Relaxed structures from a DFT study of an As vacancy near the interface of Al2O3 on In0.5Ga0.5As(110)

They can include metastable forms and reference structures, such as a clean host or a free molecule. Learned potentials proposed many of the starting structures, and made any amorphous part.

A periodic cell (Al60As53Ga30H4In24O90, charge +1), relaxed in HSE06:
261
Lattice="11.849 0 0 0 12.4576 0 0.4713 -0.3127 30.4117" pbc="T T T"
As 1.657 4.131 0.153
As 1.646 8.225 0.186
As 7.375 8.283 0.189
As 1.636 12.434 0.32
As 7.842 4.16 0.453
Ga 3.114 6.182 0.488
Ga 9.098 1.93 0.645
Ga 8.915 6.485 0.683
Ga 8.953 10.059 0.737
Ga 2.738 10.296 0.833
As 7.765 12.304 0.825
Ga 2.764 2.095 0.872
H 8.579 12.322 2.105
In 0.245 4.118 2.362
In 0.296 8.209 2.432
In 6.136 4.149 2.503
In 6.078 8.198 2.47
In 0.182 12.344 2.5
As 10.516 2.02 2.63
As 4.482 2.1 2.615
As 4.464 6.148 2.578
As 10.468 6.189 2.562
As 4.43 10.242 2.609
As 10.473 10.228 2.645
In 5.861 12.381 2.685
Ga 9.027 1.978 4.637
As 1.716 4.081 4.577
As 7.69 4.065 4.612
Ga 3.15 6.116 4.648
Ga 9.06 6.148 4.626
As 1.768 8.182 4.604
As 7.655 8.201 4.582
Ga 9.015 10.274 4.648
As 1.753 12.36 4.619
Ga 3.087 2.016 4.679
Ga 3.095 10.271 4.692
As 7.624 12.361 4.653
In 0.141 8.186 6.643
As 4.475 1.969 6.735
As 10.404 1.952 6.704
In 0.142 4.035 6.668
In 6.09 4.031 6.69
As 4.495 6.097 6.713
As 10.404 6.11 6.704
In 6.082 8.174 6.677
As 4.499 10.258 6.724
As 10.402 10.268 6.692
In 0.151 12.34 6.683
In 6.068 12.35 6.75
Ga 3.101 6.087 8.744
As 1.741 8.167 8.721
Ga 9.039 10.244 8.748
Ga 9.042 1.934 8.774
Ga 3.083 1.952 8.784
As 1.717 4.019 8.778
As 7.679 4.002 8.778
Ga 9.04 6.084 8.773
As 7.682 8.162 8.758
Ga 3.113 10.24 8.766
As 1.742 12.317 8.77
As 7.675 12.322 8.809
In 6.067 3.974 10.835
As 4.503 6.062 10.782
As 10.407 6.055 10.85
In 6.095 8.132 10.834
In 11.999 8.137 10.787
As 4.516 10.216 10.815
As 10.404 10.219 10.806
In 12.007 12.291 10.848
As 4.454 1.92 10.863
As 10.415 1.916 10.853
In 12.01 3.987 10.894
In 6.064 12.33 10.867
Ga 3.145 5.991 12.814
As 1.763 8.08 12.841
Ga 8.96 10.248 12.802
Ga 3.076 1.891 12.919
Ga 9.106 1.956 12.949
Ga 9.017 6.011 12.897
As 7.676 8.109 12.928
Ga 3.154 10.139 12.856
As 1.794 12.224 12.919
As 7.652 -0.114 12.953
As 1.736 3.961 13.001
As 7.623 3.968 12.953
In 11.799 8.125 14.719
As 10.316 10.234 14.814
As 10.726 2.105 14.947
As 10.418 5.931 14.929
As 4.506 10.095 14.942
In 11.941 12.271 14.887
As 4.627 1.877 14.981
As 4.382 6.034 14.96
In 6.089 8.025 15.014
In 6.089 4.044 15.095
In 6.188 12.153 15.127
In 0.644 4.298 15.432
Ga 2.427 6.252 16.53
Ga 9.028 1.551 16.551
Ga 2.795 9.723 16.668
Ga 3.452 1.221 16.928
Ga 8.965 10.101 16.858
As 7.969 3.805 16.963
Ga 9.164 6.051 17.041
As 1.015 8.145 17.02
As 1.81 12.003 16.951
As 7.597 7.978 17.177
As 7.667 12.193 17.31
H 3.527 9.27 18.119
H 7.159 3.615 18.225
O 3.364 6.5 18.215
O 10.321 9.962 18.279
O 10.05 5.742 18.73
O 10.706 0.513 18.867
O 3.532 1.356 18.866
O 4.991 4.056 19.102
O 11.802 3.176 19.233
Al 11.01 11.327 19.156
Al 2.21 -0.025 19.307
Al 3.816 7.927 19.278
Al 3.835 5.314 19.376
O 5.255 9.036 19.539
Al 11.178 4.695 19.567
Al 7.077 8.432 19.646
Al 9.74 9.079 19.736
O 8.077 9.877 19.726
O 0.819 11.061 19.676
Al 11.467 1.649 19.898
O 8.77 7.626 19.869
Al 4.03 2.697 19.956
O 2.76 4.127 20.135
O 6.303 11.605 20.095
O 3.268 11.138 20.167
Al 9 5.966 20.339
O 4.564 6.617 20.315
O 2.248 8.287 20.293
O 1.292 1.103 20.362
O 5.94 2.33 20.444
Al 6.22 4.056 20.408
Al 4.948 10.56 20.374
O 7.271 5.454 20.5
O 0.582 5.697 20.504
Al 1.907 10.017 20.515
O 11.267 8.588 20.701
O 10.096 10.835 20.73
Al 6.322 0.706 20.816
O 9.907 4.352 20.764
Al 8.137 11.233 20.787
Al 0.748 7.428 20.961
O 8.07 0.588 21.108
O 6.717 7.997 21.41
Al 1.685 4.605 21.454
Al 5.877 6.411 21.523
O 10.706 1.402 21.613
O 3.548 2.236 21.662
Al 1.892 1.792 21.838
O 5.348 4.594 21.855
Al 11.202 10.057 21.965
O 5.182 0.438 22.078
O 1.217 9.994 22.141
O 5.018 10.199 22.133
Al 9.018 1.567 22.19
O 9.537 6.292 22.169
O 1.036 3.224 22.412
O 7.784 10.552 22.42
Al 9.803 4.544 22.49
Al 6.511 9.287 22.579
O 2.573 5.468 22.699
O 8.582 3.221 22.75
O 0.529 7.153 22.754
O 1.386 0.575 23.021
Al 11.434 0.56 23.03
Al 4.782 1.996 23.017
O 5.109 6.68 23.081
Al 10.592 7.338 23.119
O 10.44 9.051 23.213
Al 4.3 5.093 23.316
O 11.056 11.374 23.26
Al 4.74 11.623 23.251
O 8.942 0.557 23.667
O 11.04 4.514 23.738
Al 1.966 9.717 23.725
O 2.863 8.22 23.834
O 6.365 1.969 23.942
Al 1.945 6.666 23.918
O 4.25 3.472 24.018
Al 7.953 11.507 23.958
O 3.244 10.893 24.147
O 4.023 0.774 24.159
Al 7.464 3.308 24.223
O 6.169 8.734 24.191
O 6.238 11.729 24.184
O 11.126 1.686 24.337
Al 0.393 3.11 24.261
Al 4.519 7.707 24.375
Al 2.292 0.684 24.536
Al 10.731 10.194 24.606
O 6.815 4.789 24.718
O 10.182 6.894 24.756
O 2.022 2.366 24.93
O 3.606 6.069 24.887
O 0.703 9.82 24.915
O 8.892 10.436 24.969
Al 9.465 1.371 25.221
Al 5.934 0.663 25.319
Al 11.225 5.447 25.306
O 8.753 2.989 25.404
O 0.925 6.455 25.413
Al 3.677 2.878 25.569
O 12.063 3.926 25.839
O 7.701 0.514 25.938
Al 6.541 8.542 25.916
Al 3.324 11.101 25.965
O 2.064 -0.116 26.06
O 7.521 7.057 26.118
O 4.799 8.241 26.098
Al 9.265 7.107 26.25
O 4.964 1.865 26.346
Al 6.82 5.374 26.347
O 4.932 11.575 26.298
O 10.777 10.372 26.391
Al 3.77 5.688 26.634
O 2.979 4.066 26.727
O 10.167 5.687 26.801
O 2.522 9.791 26.827
Al 0.656 10.015 26.779
Al 8.986 10.173 26.785
O 10.074 1.474 26.864
O 7.133 9.881 26.895
O 5.345 5.542 27.127
Al 8.969 3.125 27.189
Al 1.306 3.73 27.225
Al 1.182 6.883 27.163
O 9.433 8.456 27.346
O 2.896 7.038 27.426
O 7.705 4.369 27.532
Al 3.734 8.635 27.498
O 12.15 8.342 27.59
Al 7.926 0.403 27.708
Al 5.766 10.804 27.671
Al 1.762 0.378 27.85
O 0.941 2.035 27.796
O 0.74 5.323 27.947
O 0.498 11.524 27.961
O 9.073 11.529 27.983
Al 4.947 1.274 28.095
Al 11.083 1.905 28.223
O 6.286 -0.056 28.279
O 3.392 0.6 28.286
O 8.038 2.04 28.279
O 10.406 3.554 28.322
Al 10.862 5.257 28.375
O 4.75 9.647 28.444
Al 10.678 8.318 28.649
Al 10.723 11.535 28.788
Al 6.951 3.358 28.893
O 5.427 2.62 29.043
O 10.533 6.661 29.365
O 10.702 0.766 29.491
O 10.599 9.877 29.509
H 4.662 5.88 29.755

A periodic cell (Al60As53Ga30H4In24O90, charge +1), relaxed in HSE06:
261
Lattice="11.849 0 0 0 12.4576 0 0.4713 -0.3127 30.4117" pbc="T T T"
As 1.86 4.26 0.075
As 1.827 8.284 0.136
As 1.928 0.172 0.186
As 7.458 8.287 0.243
Ga 3.293 2.347 0.516
As 7.872 4.126 0.455
Ga 3.316 6.272 0.461
Ga 2.929 10.402 0.611
Ga 9.162 1.912 0.655
Ga 8.976 6.463 0.691
Ga 9.059 10.025 0.796
As 7.875 12.277 0.856
H 8.719 12.308 2.117
In 0.462 4.154 2.275
In 0.439 -0.022 2.361
In 0.455 8.24 2.373
As 10.629 6.201 2.505
In 6.197 8.269 2.523
As 4.554 10.317 2.511
As 10.698 2.067 2.553
As 4.671 2.161 2.56
In 6.303 4.199 2.588
As 4.629 6.199 2.59
As 10.695 10.307 2.595
In 6.014 12.427 2.715
As 1.891 4.135 4.525
As 1.928 -0.034 4.555
As 7.836 -0.041 4.639
Ga 9.249 2.027 4.597
Ga 3.263 2.076 4.592
As 7.924 4.127 4.63
Ga 3.318 6.171 4.637
Ga 9.277 6.214 4.601
As 1.931 8.229 4.57
As 7.877 8.275 4.561
Ga 3.256 10.325 4.601
Ga 9.251 10.346 4.618
As 4.694 2.023 6.641
In 0.346 4.094 6.622
In 6.301 8.243 6.645
As 4.698 10.314 6.629
In 0.374 -0.051 6.652
In 6.28 -0.058 6.724
As 10.616 2.009 6.678
In 6.304 4.09 6.685
As 4.714 6.163 6.68
As 10.619 6.177 6.697
In 0.361 8.246 6.652
As 10.629 10.33 6.68
As 1.988 -0.079 8.735
Ga 3.343 2.007 8.698
Ga 9.262 1.997 8.749
As 1.973 4.077 8.7
Ga 3.342 6.151 8.711
As 1.972 8.226 8.741
As 7.903 8.232 8.736
Ga 3.352 10.294 8.684
Ga 9.27 10.31 8.734
As 7.9 -0.079 8.779
As 7.905 4.075 8.776
Ga 9.26 6.159 8.767
As 4.747 10.26 10.733
In 0.41 -0.084 10.824
In 6.319 -0.106 10.848
As 4.745 1.978 10.761
As 10.663 1.988 10.812
In 0.397 4.058 10.775
As 4.732 6.122 10.774
As 10.67 6.132 10.848
In 0.403 8.213 10.836
In 6.352 8.181 10.829
As 10.668 10.294 10.788
In 6.343 4.058 10.865
Ga 3.361 10.292 12.745
Ga 3.383 1.989 12.79
Ga 3.304 6.102 12.758
Ga 9.307 10.274 12.829
As 1.988 -0.111 12.928
As 7.956 -0.082 12.904
Ga 9.327 1.964 12.887
As 1.954 4.029 12.881
As 8.02 8.145 12.898
As 1.991 8.204 12.945
As 7.977 4.061 12.963
Ga 9.438 6.079 12.995
As 4.891 10.339 14.642
As 4.792 6.058 14.761
As 4.754 1.974 14.878
In 6.348 8.191 14.883
As 10.577 10.172 14.944
In 6.453 -0.082 15.034
As 10.721 1.893 14.986
In 0.364 12.216 15.02
In 6.413 3.944 15.059
In 0.454 8.228 15.098
In 0.65 3.866 15.195
As 10.866 5.998 15.191
Ga 2.693 2.316 16.165
Ga 3.393 7.001 16.412
Ga 3.673 10.714 16.668
Ga 8.986 10.039 16.844
Ga 9.347 1.324 16.947
As 2.105 0.114 16.988
As 8.173 3.682 17.048
Ga 9.249 5.973 17.099
As 7.646 7.914 17.132
As 2.133 8.852 17.16
As 7.681 12.102 17.326
H 4.695 10.849 17.854
O 3.338 6.258 18.146
H 7.251 3.744 18.249
O 10.232 9.875 18.305
O 10.59 0.497 18.735
O 10.007 5.77 18.838
Al 10.891 11.284 19.14
O 11.609 3.106 19.211
O 4.959 3.848 19.298
Al 3.521 7.713 19.31
Al 2.343 -0.025 19.437
Al 3.771 5.112 19.37
O 4.976 8.805 19.416
O 0.727 11.059 19.52
Al 6.944 8.36 19.592
O 3.909 0.996 19.677
Al 11.035 4.616 19.658
O 7.88 9.862 19.737
Al 9.578 9.094 19.796
Al 11.348 1.574 19.894
O 8.617 7.61 19.89
O 5.949 11.459 20.144
O 2.63 4.011 20.161
O 3.071 10.904 20.195
Al 3.909 2.654 20.298
O 2.023 8.142 20.336
Al 4.699 10.286 20.325
O 1.198 1.067 20.375
Al 8.852 5.947 20.385
O 4.299 6.468 20.358
Al 1.633 9.899 20.432
O 7.126 5.404 20.548
O 0.455 5.589 20.564
Al 5.564 0.606 20.692
Al 6.132 3.97 20.661
O 11.117 8.505 20.72
O 10.029 10.772 20.696
O 9.718 4.29 20.791
Al 7.674 11.247 20.76
O 7.649 0.548 21.043
Al 0.551 7.316 21.033
O 5.697 2.325 21.073
O 6.522 7.935 21.342
O 10.448 1.289 21.546
Al 1.567 4.512 21.513
Al 5.648 6.385 21.543
Al 1.663 1.738 21.921
O 3.263 2.345 21.957
O 5.199 4.647 21.971
Al 11.028 10.005 21.989
Al 8.689 1.462 22.101
O 1.033 9.962 22.109
O 4.847 9.975 22.114
O 4.717 0.292 22.212
O 9.362 6.239 22.193
O 0.749 3.173 22.395
O 7.578 10.481 22.405
Al 9.581 4.468 22.515
Al 6.38 9.154 22.585
O 8.348 3.148 22.737
O 2.407 5.398 22.765
O 12.191 7.078 22.808
Al 11.157 0.513 23.027
O 1.141 0.523 23.075
Al 4.634 1.953 23.096
O 4.901 6.725 23.101
Al 10.411 7.277 23.16
O 10.266 8.99 23.227
Al 4.606 11.359 23.228
O 10.861 11.313 23.276
Al 4.147 5.092 23.41
O 8.743 0.48 23.613
Al 1.795 9.714 23.705
O 10.803 4.468 23.768
O 2.671 8.206 23.863
O 6.219 1.862 23.984
Al 1.773 6.627 23.954
Al 7.771 11.429 23.956
O 4.197 3.491 24.126
O 3.1 10.895 24.145
Al 7.263 3.246 24.247
O 6.049 8.686 24.223
O 6.046 11.651 24.185
O 10.88 1.643 24.333
Al 11.999 3.065 24.268
Al 4.327 7.709 24.422
O 3.817 0.986 24.495
Al 2.053 0.705 24.59
Al 10.568 10.139 24.62
O 6.7 4.761 24.759
O 9.996 6.854 24.794
O 1.767 2.388 24.935
O 3.443 6.068 24.924
O 0.546 9.786 24.908
O 8.729 10.368 24.978
Al 9.234 1.29 25.208
Al 5.772 0.601 25.346
Al 11.024 5.395 25.328
O 8.539 2.91 25.435
O 0.746 6.379 25.43
Al 3.606 2.684 25.565
O 7.574 0.387 25.924
O 11.819 3.864 25.857
Al 6.388 8.48 25.95
Al 3.162 11.117 25.989
O 1.823 -0.186 26.059
O 4.639 8.25 26.131
O 7.348 6.995 26.187
Al 9.088 7.051 26.288
O 4.796 11.528 26.32
Al 6.648 5.303 26.403
O 10.632 10.324 26.403
O 5.06 1.904 26.47
Al 3.603 5.588 26.644
O 2.867 3.944 26.704
O 9.972 5.624 26.827
O 2.386 9.771 26.834
Al 0.523 9.981 26.778
Al 8.844 10.112 26.799
O 9.847 1.37 26.875
O 6.991 9.814 26.925
Al 1.177 3.638 27.131
Al 8.752 3.05 27.216
O 5.171 5.508 27.166
Al 1.033 6.805 27.172
O 2.745 6.97 27.421
O 9.294 8.404 27.368
Al 3.557 8.592 27.544
O 7.481 4.273 27.613
O 12.027 8.285 27.582
Al 7.82 0.319 27.701
Al 5.627 10.734 27.684
O 0.787 1.986 27.788
Al 1.618 0.331 27.905
O 0.604 5.22 27.922
O 8.944 11.445 28.02
O 12.223 11.46 27.996
O 3.289 0.634 28.06
Al 4.894 1.186 28.107
Al 10.927 1.844 28.162
O 6.181 -0.15 28.306
O 7.823 1.952 28.308
O 10.221 3.473 28.303
Al 10.729 5.165 28.357
O 4.585 9.62 28.499
Al 10.562 8.262 28.641
Al 10.604 11.475 28.795
Al 6.802 3.255 29.022
O 5.276 2.401 29.336
O 10.486 6.594 29.349
O 10.631 0.722 29.466
O 10.557 9.816 29.505
H 4.944 5.954 29.804

A periodic cell (Al60As53Ga30H4In24O90, net moment 1 μB), relaxed in HSE06:
261
Lattice="11.849 0 0 0 12.4576 0 0.4713 -0.3127 30.4117" pbc="T T T"
As 1.654 4.106 0.173
As 1.655 8.198 0.198
As 7.389 8.276 0.201
As 1.638 12.398 0.33
As 7.851 4.157 0.461
Ga 3.12 6.151 0.503
Ga 9.113 1.93 0.649
Ga 8.929 6.481 0.696
Ga 8.965 10.061 0.739
As 7.776 12.301 0.831
Ga 2.757 2.063 0.882
Ga 2.745 10.267 0.855
H 8.588 12.32 2.113
In 0.257 4.091 2.392
In 0.309 8.183 2.448
In 6.146 4.12 2.519
In 6.093 8.169 2.486
In 0.195 12.315 2.519
As 10.525 1.994 2.639
As 4.488 2.07 2.616
As 4.474 6.119 2.59
As 10.479 6.165 2.576
As 4.442 10.211 2.625
As 10.481 10.202 2.651
In 5.872 12.353 2.703
As 1.726 4.044 4.606
As 7.7 4.025 4.626
Ga 9.072 6.108 4.648
As 1.779 8.144 4.621
As 7.664 8.16 4.601
As 1.764 12.322 4.635
Ga 9.041 1.937 4.654
Ga 3.1 1.978 4.691
Ga 3.163 6.077 4.667
Ga 3.109 10.231 4.713
Ga 9.026 10.233 4.661
As 7.635 12.321 4.668
As 4.485 1.92 6.741
As 10.418 1.901 6.716
In 0.157 3.986 6.71
In 6.102 3.982 6.712
As 4.502 6.046 6.731
As 10.415 6.06 6.727
In 0.155 8.135 6.669
In 6.095 8.121 6.706
As 4.511 10.207 6.743
As 10.414 10.216 6.7
In 0.167 12.288 6.708
In 6.08 12.301 6.773
As 1.749 8.107 8.746
Ga 3.098 1.892 8.8
Ga 9.059 1.875 8.795
As 7.693 3.943 8.793
As 1.721 3.955 8.827
Ga 3.107 6.022 8.771
Ga 9.056 6.022 8.809
As 7.694 8.101 8.783
Ga 3.13 10.177 8.796
Ga 9.053 10.185 8.763
As 1.755 12.254 8.79
As 7.689 12.261 8.824
As 4.51 5.984 10.799
In 12.004 8.07 10.819
As 4.528 10.138 10.842
As 10.409 10.155 10.815
As 4.477 1.844 10.852
As 10.422 1.843 10.869
In 6.086 3.902 10.861
As 10.42 5.983 10.889
In 6.108 8.046 10.87
In 0.175 12.224 10.881
In 6.079 12.252 10.891
In 0.172 3.914 10.971
Ga 3.141 5.922 12.834
Ga 8.941 10.167 12.804
Ga 3.148 1.83 12.94
As 1.773 8.014 12.864
Ga 3.14 10.096 12.88
As 1.792 12.178 12.947
Ga 9.091 1.854 12.96
As 7.642 3.891 12.971
Ga 9.085 5.903 12.99
As 7.705 8.004 12.951
As 7.629 12.257 12.993
As 1.767 3.877 13.065
In 11.79 7.976 14.736
As 10.315 10.098 14.784
As 10.717 2.015 14.915
As 4.42 5.966 14.95
In 11.892 12.16 14.909
As 4.549 1.775 15.024
As 10.563 5.699 14.998
In 6.098 7.979 15.025
As 4.503 10.042 14.957
In 6.051 3.888 15.078
In 6.127 12.129 15.178
In 0.948 3.943 15.658
Ga 9.029 1.495 16.533
Ga 2.5 6.35 16.501
Ga 2.766 9.794 16.676
Ga 2.799 1.778 16.771
Ga 8.969 10.057 16.825
As 1.752 12.043 16.921
As 7.952 3.741 16.958
Ga 9.179 5.987 17.012
As 1.008 8.161 17.035
As 7.614 7.929 17.174
As 7.682 12.134 17.3
H 3.478 9.328 18.148
H 7.163 3.533 18.232
O 3.412 6.568 18.197
O 10.322 9.967 18.259
O 10.034 5.744 18.731
O 3.397 1.466 18.84
O 10.665 0.544 18.863
O 4.974 4.104 19.09
Al 11.022 11.354 19.095
Al 2.232 0.066 19.254
O 11.801 3.2 19.25
Al 3.82 7.98 19.276
Al 3.831 5.37 19.365
O 5.265 9.073 19.522
Al 11.17 4.717 19.574
Al 7.083 8.449 19.628
Al 9.738 9.114 19.726
O 8.069 9.899 19.711
O 0.805 11.082 19.66
Al 11.447 1.665 19.892
Al 3.985 2.738 19.911
O 8.778 7.654 19.873
O 2.747 4.194 20.127
O 3.272 11.197 20.14
O 6.306 11.644 20.08
Al 8.991 5.989 20.323
O 4.549 6.662 20.328
O 2.25 8.331 20.295
Al 4.947 10.603 20.34
O 1.25 1.1 20.377
O 5.922 2.364 20.42
Al 6.201 4.086 20.386
O 7.261 5.481 20.489
O 0.565 5.735 20.509
Al 1.914 10.072 20.488
O 11.26 8.616 20.7
O 10.088 10.865 20.701
Al 6.314 0.746 20.793
O 9.896 4.375 20.77
Al 8.137 11.271 20.752
Al 0.75 7.472 20.949
O 8.061 0.628 21.099
Al 1.675 4.645 21.449
O 6.716 8.024 21.397
Al 5.876 6.439 21.513
O 10.689 1.444 21.612
O 3.533 2.286 21.647
Al 1.882 1.823 21.816
O 5.349 4.624 21.852
Al 11.204 10.101 21.932
O 5.179 0.481 22.063
O 1.221 10.039 22.122
O 5.016 10.238 22.107
Al 9.004 1.605 22.182
O 9.527 6.325 22.166
O 1.033 3.258 22.41
O 7.781 10.589 22.395
Al 9.79 4.58 22.488
Al 6.508 9.324 22.551
O 2.566 5.502 22.698
O 0.53 7.194 22.748
O 8.571 3.257 22.753
O 1.383 0.619 23.021
Al 11.431 0.601 23.014
Al 4.773 2.038 22.992
O 5.114 6.709 23.078
Al 10.59 7.382 23.096
O 10.444 9.095 23.194
O 11.052 11.415 23.24
Al 4.741 11.659 23.226
Al 4.295 5.126 23.301
O 8.93 0.594 23.66
O 11.033 4.549 23.731
Al 1.966 9.754 23.7
O 2.864 8.257 23.823
O 6.355 2.007 23.935
Al 1.942 6.706 23.907
Al 7.949 11.537 23.93
O 4.245 3.509 24.01
O 4.022 0.813 24.147
O 3.249 10.925 24.127
Al 0.388 3.145 24.244
Al 7.456 3.342 24.219
O 6.17 8.775 24.169
O 6.235 11.764 24.17
O 11.121 1.72 24.329
Al 4.519 7.743 24.359
Al 2.294 0.726 24.525
Al 10.733 10.234 24.582
O 6.814 4.821 24.727
O 10.187 6.939 24.742
O 2.018 2.402 24.938
O 3.605 6.108 24.881
O 0.709 9.862 24.898
O 8.891 10.475 24.953
Al 9.46 1.404 25.21
Al 5.929 0.701 25.3
Al 11.225 5.488 25.289
O 8.746 3.021 25.402
O 0.926 6.492 25.407
Al 3.678 2.912 25.558
O 12.062 3.964 25.823
O 7.69 0.553 25.935
Al 6.544 8.58 25.892
Al 3.325 11.127 25.94
O 2.071 -0.085 26.046
O 7.524 7.095 26.106
O 4.802 8.28 26.08
Al 9.269 7.145 26.232
O 4.957 1.894 26.34
O 4.927 11.607 26.291
Al 6.822 5.411 26.351
O 10.778 10.403 26.372
Al 3.774 5.724 26.624
O 2.985 4.101 26.72
O 10.169 5.725 26.787
O 2.523 9.823 26.813
Al 0.657 10.046 26.76
Al 8.988 10.208 26.767
O 10.072 1.503 26.854
O 7.134 9.915 26.879
O 5.347 5.593 27.129
Al 8.965 3.153 27.183
Al 1.308 3.758 27.198
Al 1.185 6.912 27.157
O 9.435 8.491 27.335
O 2.899 7.073 27.418
O 7.704 4.4 27.536
Al 3.738 8.668 27.481
O 12.153 8.373 27.58
Al 7.921 0.431 27.699
Al 5.765 10.834 27.658
Al 1.762 0.411 27.824
O 0.938 2.066 27.78
O 0.746 5.347 27.936
O 0.498 11.558 27.946
O 9.074 11.559 27.971
Al 4.942 1.304 28.088
Al 11.081 1.935 28.212
O 6.282 -0.029 28.275
O 3.382 0.641 28.293
O 8.042 2.066 28.277
O 10.405 3.585 28.309
Al 10.865 5.287 28.358
O 4.755 9.672 28.432
Al 10.679 8.344 28.637
Al 10.725 11.561 28.779
Al 6.957 3.381 28.897
O 5.432 2.647 29.033
O 10.539 6.687 29.353
O 10.708 0.792 29.481
O 10.601 9.901 29.5
H 4.664 5.845 29.767
